Computed values

interstitial H near the interface of Hf0.5Zr0.5O2/SiO2 on Si(001), 2.8 Å into the amorphous SiO2 from interface 3, the second interface of SiO2 with Hf0.5Zr0.5O2, bonded to 1 O at charge +1, bonded to 1 Hf at charge -1
functional: TASK
remark: one site in one model; shallow levels aren't counted
thermodynamically stable charge state with the Fermi level at the Si valence band maximum: 1 e
defect charge state with the Fermi level at the Si conduction band edge: -1 e

SiO2 on Si(110) (model 2), Si dangling bond (backed by three Si, a centre of the Pb family) near the interface, 2.2 Å into the Si from interface 2
functional: HSE06
remark: one site in one model; shallow levels aren't counted
thermodynamically stable charge state with the Fermi level at the Si valence band maximum: 1 e
defect charge state with the Fermi level at the Si conduction band edge: -1 e

a Si dangling bond (backed by three Si) near the interface of Al2O3 on Si(001), 0.6 Å into the Si from interface 2, the lower (001) face of Si against Al2O3
functional: r2SCAN
remark: one site in one model; shallow levels aren't counted
thermodynamically stable charge state with the Fermi level at the Si valence band maximum: 0.00 e
defect charge state with the Fermi level at the Si conduction band edge: -1 e

interstitial oxygen near the interfaces of a HfO2/SiO2 bilayer dielectric on Si(001), amorphous SiO2 side, 1.1 Å from Si/SiO2 interface 1 at the upper Si(001) face, 0 charge state bonded to 2 Si, -2 state to 2 Si
functional: r2SCAN
remark: one site in one model; shallow levels aren't counted; the defect moves or rebonds away from this site; its depth differs with its charge
thermodynamically stable charge state with the Fermi level at the Si valence band maximum: 0.00 e
defect charge state with the Fermi level at the Si conduction band edge: -2 e

interstitial hydrogen near the interfaces of a ZrO2/SiO2 bilayer dielectric on Si(001), 1.0 Å into the Si from interface 1, the upper (001) face of Si against SiO2, bonded to 2 Si at charge +1, bonded to 1 Zr at charge -1
functional: HISS
remark: one site in one model; shallow levels aren't counted; its depth differs with its charge
thermodynamically stable charge state with the Fermi level at the Si valence band maximum: 1 e
defect charge state with the Fermi level at the Si conduction band edge: -1 e

V_Si near the Si3N4/Si(001) interface, 1.1 Å on the Si side of interface 2, site with 2 N and 2 Si bonded neighbours
functional: HSE06
remark: one site in one model; shallow levels aren't counted; includes a wider rearrangement of the stack
thermodynamically stable charge state with the Fermi level at the Si valence band maximum: 2 e
defect charge state with the Fermi level at the Si conduction band edge: -2 e

nitrogen vacancy (V_N) in the vicinity of the Si2N2O/Si(001) interface, site in the amorphous Si2N2O film, 2.6 Å off interface 2, CN = 3 (Si)
functional: HISS
remark: one site in one model; shallow levels aren't counted; the defect moves or rebonds away from this site; a lower state of another sort isn't counted
thermodynamically stable charge state with the Fermi level at the Si valence band maximum: 1 e
defect charge state with the Fermi level at the Si conduction band edge: 0.00 e

O vacancy near the Si4O5N2-on-Si(001) interface after H addition to the defect, d_int = 0.3 Å (in a-Si4O5N2, from interface #1)
functional: HISS
remark: one site in one model; shallow levels aren't counted; its depth differs with its charge
thermodynamically stable charge state with the Fermi level at the Si valence band maximum: 1 e
defect charge state with the Fermi level at the Si conduction band edge: -1 e